Calculated properties

When TlInSe2(100) on top of Ge(111) is calculated with r2SCAN+rVV10 with HSE06 band edges, the valence offset (film less substrate) is -1.15 eV and the conduction offset (film less substrate) is -0.870 eV.
When Dy2O3(110) on top of GeAsSe(001) is calculated with r2SCAN+rVV10 with HSE06 band edges (remark: 4f levels left out), the valence offset (film less substrate) is -0.210 eV and the conduction offset (film less substrate) is 3.00 eV.
We ran r2SCAN+rVV10 with HSE06 band edges on WS2(0001) on top of GaAs(110) and found that its valence offset (film less substrate) is -0.328 eV and its conduction offset (film less substrate) is -0.130 eV.
We ran r2SCAN+rVV10 with HSE06 band edges on SrCO3(001) on top of Ba2PbO4(112) and found that its valence offset (film less substrate) is -0.916 eV and its conduction offset (film less substrate) is 3.08 eV.
When BaS(100) on top of c-BN(110) is calculated with r2SCAN+rVV10 with HSE06 band edges, the valence offset (film less substrate) is 1.66 eV and the conduction offset (film less substrate) is -1.06 eV.
We ran r2SCAN+rVV10 with HSE06 band edges on RbErO2(0001) on top of AgAlSe2(103), lattice match 3 (remark: 4f levels left out) and found that its valence offset (film less substrate) is 1.34 eV and its conduction offset (film less substrate) is 4.11 eV.
We ran r2SCAN+rVV10 with HSE06 band edges on AlInP2(112) [zincblende (110)] on top of NiFe2O4(100) [spinel (110)] and found that its valence offset (film less substrate) is 0.446 eV and its conduction offset (film less substrate) is 0.119 eV.
We ran r2SCAN+rVV10 with HSE06 band edges on MgF2(100) on top of AgScO2(01-12) and found that its valence offset (film less substrate) is -4.57 eV and its conduction offset (film less substrate) is 1.54 eV.
We ran r2SCAN+rVV10 with HSE06 band edges on GaAs(110) on top of MgMoN2(10-12) and found that its valence offset (film less substrate) is -0.493 eV and its conduction offset (film less substrate) is -0.466 eV.
When F-43m GaAs(111)B on R-3m Bi2Se3(0001) is calculated with r2SCAN+rVV10 with HSE06 band edges, the valence offset (film less substrate) is 1.23 eV and the conduction offset (film less substrate) is 2.31 eV.
When CaO2(001) on top of MgAl2Se4(0001) is calculated with r2SCAN+rVV10 with HSE06 band edges, the valence offset (film less substrate) is -1.15 eV and the conduction offset (film less substrate) is 2.00 eV.
When Pm-3m Ca3SnO(100) on P42/mnm SnO2(100) is calculated with r2SCAN+rVV10 with HSE06 band edges, the valence offset (film less substrate) is 4.26 eV and the conduction offset (film less substrate) is 1.65 eV.
We ran r2SCAN+rVV10 with HSE06 band edges on Rb2PtC2(10-10) on top of ZrSe3(001) and found that its valence offset (film less substrate) is 0.411 eV and its conduction offset (film less substrate) is 0.953 eV.
We ran r2SCAN+rVV10 with HSE06 band edges on CdZnTe2(100) [zincblende (110)] on top of CuInS2(110) and found that its valence offset (film less substrate) is 0.0543 eV and its conduction offset (film less substrate) is 0.395 eV.
When ZrCl2(0001) on top of InP(100), lattice match 2 is calculated with r2SCAN+rVV10 with HSE06 band edges, the valence offset (film less substrate) is 0.374 eV and the conduction offset (film less substrate) is 0.361 eV.
We ran r2SCAN+rVV10 with HSE06 band edges on InNbO4(110) on top of FeSi2(010) and found that its valence offset (film less substrate) is -3.45 eV and its conduction offset (film less substrate) is -0.206 eV.